DFT results

compound & symmetry & system & method & remark & result \\
\hline
orthorhombic Ni2Nb & Cmcm & - & BEEF-vdW & - & DOS near EF (about ±0.2 eV) 0.747 states/eV per atom \\
LiYAuGa & F-43m & - & PBEsol & - & ΔEf -0.59 eV atom⁻¹ \\
Cd3Hg3Se2Te2S2 & Cm & - & PBEsol & - & bulk modulus B 49 GPa \\
tetragonal IrSr2H5 & I4mm & uniaxial strain ∥ [001]: +3.6% & PBEsol+D3(BJ) & without LO-TO splitting & highest phonon wavenumber at q = 0 (without LO–TO splitting) 1959 cm-1 \\